[r2SCAN] orthorhombic Al₂Pd₅Ba (space group Immm): electric field gradient (EFG) Vzz at barium nuclei = 8.79 ×10²¹ V/m², EFG asymmetry (Ba) = 0.07, magnitude of e²qQ/h at the Ba site = 50.2 MHz, highest NQR transition frequency for Ba = 25.1 MHz, electric field gradient (EFG) Vzz at aluminum nuclei = -1.43 ×10²¹ V/m², EFG asymmetry (Al) = 0.60